Calculations on the etch step (*Si)3SiBr + HBr(g) → (*Si)2SiBr2 + *SiH (HBr breaking the Si-Si back bond) on Si(111):Br with one Br per top Si (cell area 1.15 nm²) with r2SCAN+rVV10 (remark: not checked against measurements) yield a pre-reaction adsorption energy, negative for a bound state of -0.19 eV and a ΔE_rxn (separated reactants → product) of 2.42 eV.

With RPBE//r2SCAN+rVV10, we obtain for the etch step (*O)SiF3 + HCl(g) → *OH + SiClF3(g) (HCl breaking the last Si-O back bond; once the site has reacted with 1 HF) on a-SiO₂ surface at a coverage of 4.1 F nm⁻² (scission of the 1.61 Å bond at the Si with starting bonds Si-F 1.56, 1.57, 1.57 Å and Si-O 1.61 Å, in-plane cell area 1.45 nm²) (remark: not checked against measurements; one patch of a glass that a learned potential made; one site of one small amorphous model; the surface is metastable, as it has a lower form) a pre-reaction adsorption energy (negative = favorable) of 0.02 eV, a reaction energy from separated reactants to separated products of -0.15 eV, a reaction energy from separated reactants to adsorbed products of 0.04 eV and an energy required to desorb the volatile reaction product of -0.19 eV.